First-principles data

formula & symmetry & method & R(450 nm) [%] & R(550 nm) [%] & R(633 nm) [%] & R(650 nm) [%] \\
\hline
FeNi₃ & Pmmm & r²SCAN & 65 & 64 & 65 & 65 \\
GdNi₂Ga₃ & P6/mmm & r²SCAN & 44 & 43 & 52 & 53 \\
LaNiRhIn & Pmma & r²SCAN & 49 & 49 & 55 & 56 \\
Ca3AgAu2 & P4/mmm & r²SCAN & 48 & 52 & 53 & 55 \\